| Crystal | Symmetry | Method | Bulk modulus [GPa] |
|---|---|---|---|
| rhombohedral W₆Cu₇ | #166 | PET-OMat-S (machine-learned potential) | 229 |